Simulation summary

- ZrHfO4 (Pc, #7), C substituting for O, O position, neighbour shell 1 Hf + 2 Zr averaging 2.11 Å, spin moment 0 μB at q = 0, 1 μB at q = -1, metastable at q = -1: HISS (remark: one charge is never the lowest (negative U); a lower electronic state was found; one vibration describes it poorly; from an extrapolated curve; such barriers missed their lab check, and real ones can be far lower) classical capture barrier from the configuration-coordinate curves (electron capture at charge 0) 0.08 eV
- HfS2 (P-3m1) with 2.08% of the S sites occupied by N (6.2×10²⁰ cm⁻³), ordered uncharged dopants in a bulk layered crystal, r2SCAN+rVV10-optimized lattice of the undoped material, spin-orbit effects ignored: r²SCAN on r²SCAN+rVV10 geometries (remark: the same calculation in HSE06 missed its lab check) optical effective mass along c (undoped host with as many holes in rigid bands) 0.402 m_e, optical effective mass perpendicular to c (undoped host with as many holes in rigid bands) 1.87 m_e
- Ge dangling bond (backed by two Ge and one Si) with added SH near the interface of SiO2 on relaxed Si0.25Ge0.75(001), 0.5 Å from interface 2 on the Si0.25Ge0.75 side: hybrid DFT (HSE06) (remark: one site in one model; the site was built around H, so may be tight; a lower structure may be missing; its depth differs with its charge; not checked against measurements) binding energy (positive if bound) relative to a free SH radical (charge 0 before and after) 2.36 eV, binding energy (positive if bound) relative to a free SH radical (Fermi level at the VBM of Si0.25Ge0.75) 2.36 eV, binding energy (positive if bound) relative to a free SH radical (Fermi level at mid-gap of Si0.25Ge0.75) 1.95 eV, binding energy (positive if bound) relative to a free SH radical (Fermi level at the CBM of Si0.25Ge0.75) 1.54 eV
- ZrN (Fm-3m), randomly placed B atoms on N sites, 12.0 per 100 lattice sites, or 24% of the N sites, atoms at rest, averaged over directions: PBEsol + Kubo-Greenwood residual resistivity 32.8 μΩ cm, residual resistivity per defect concentration 2.7 μΩ cm per % of sites
- bimolecular gas-phase exchange WO2Cl2 + Ga(CH3)3 → WO2(CH3)Cl + Ga(CH3)2Cl: r²SCAN-D4//ωB97X-D3(BJ) (remark: not checked against measurements) reaction enthalpy at 298 K -29.8 kJ/mol
- Si0.5Ge0.5(100) slab with one Si-bound OH and one Ge-bound H per dimer, alternating between the two sides of the row, N atom (in C8H25N4Zr; bonded to 2 C and Zr; one of 3 alike) of reacted Zr(NMe2)4 (turned into C8H25N4Zr (with H from the slab, on O)), adsorption density 0.82 nm⁻²: r²SCAN ΔSCF on r²SCAN+rVV10 geometries (remark: not checked against measurements; one random arrangement of the alloy; other products may be lower) core-level N 1s binding-energy shift (relative to N bonded to 2 C and Zr in gaseous Zr(NMe2)4) -0.73 eV, initial-state part of the N 1s shift (relative to N bonded to 2 C and Zr in gaseous Zr(NMe2)4) 0.26 eV, final-state (screening) part of the N 1s shift (relative to N bonded to 2 C and Zr in gaseous Zr(NMe2)4) -0.99 eV
- A-La2O3, defect pair of N substituting for O and Si substituting for La, charge +1, spin 1/2, on the O site with 6 La at a mean 2.73 Å, about Cs symmetry, nucleus: La with 6 O at 2.35 to 2.88 Å and 1 N at 2.75 Å, 2.75 Å from the atom with the most spin, mean of 2 alike: hybrid DFT (HSE06) (remark: this charge is never the stable one; the isotropic part lacks core polarization) principal ¹³⁹La hyperfine value (smallest in size) -12.8 MHz, principal ¹³⁹La hyperfine value (middle in size) -15.5 MHz, principal ¹³⁹La hyperfine value (largest in size) -18.8 MHz
- Ti(0001) bearing 3.4 terrace F per nm², etch step *TiF + *F → TiF2(g) (the Ti is an adatom, and takes F from the terrace), periodic surface cell, 1.19 nm² in area: RPBE//r²SCAN+rVV10 (remark: not checked against measurements; its electronic state is in doubt; r2SCAN+rVV10's magnetism here may be an artefact) reaction energy (to the adsorbed products, before desorption) 0.19 eV, reaction energy (to the adsorbed product in its lowest form found) -0.05 eV
- clean (111) surface of platinum, N atom (bonded to 2 C, and to Pt of the surface) of intact adsorbed pyridine, adsorption density 0.94 nm⁻²: RPBE ΔSCF on r²SCAN+rVV10 geometries (remark: its lab check passed, but had no case like this) core-level N 1s binding energy (from the Fermi level, calibrated to one measured line) 397.91 eV
- hydrogen-passivated Si(100)-2×1 surface with one H bonded to each dimer Si atom, reaction Si-H* + Al(acac)3 → Si-Al(acac)2* + Hacac (ligand exchange on a hydrogen-ended surface), simulation box cross-sectional area: 1.18 nm2: HSE06-D3(BJ)//r²SCAN+rVV10 with a ωB97M-V cluster correction (remark: not checked against measurements; crowded by its periodic images; includes a rearrangement after desorption) overall barrier (largest rise from any state to a later one, desorption included) 2.36 eV
- rutile GeO2 (P42/mnm, #136), Tc substituting for Ge, charge 0, spin 3/2, about D2h symmetry: DD-PBE0 on HSE06 geometries net spin on all the Ge atoms 0.05 electrons, net spin on all the O atoms 0.57 electrons, net spin on all the Tc atoms 2.38 electrons
- GaSb-I, defect pair of a vacant Ga site and a vacant Sb site, charge -2, atom: Ga with 4 Sb at 2.64 to 2.68 Å, 4.2 Å from the defect: r²SCAN ΔSCF (remark: such values missed their lab check, which had only other elements; one k-point can split like atoms by about 0.3 eV) core-level Ga 2p binding-energy shift (relative to the perfect crystal) -0.60 eV, initial-state part of the Ga 2p shift (relative to the perfect crystal) -0.58 eV, final-state (screening) part of the Ga 2p shift (relative to the perfect crystal) -0.02 eV